Simulation summary

[transition-state theory on rev-vdW-DF2//r2SCAN+rVV10 (no better than guessing on published processes)] bare copper(111) versus amorphous SiO₂, OH coverage 4.1 nm⁻², initial uptake of HfCl4 after the inhibitor CF3COOH (100 Pa; a full layer wherever it stays), precursor supplied at 10 Pa (remark: this method missed its lab check on sticking probabilities; first steps on ideal surfaces, not a film's selectivity; one patch of a glass that a learned potential made; the slab has a lower form; this approach missed its lab check on selectivity; uptake on Cu(111) is rough): log10 of the Cu(111)/SiO₂ uptake rate ratio at 150 °C = -23.7, log10 of the Cu(111)/SiO₂ uptake rate ratio at 250 °C = -19.4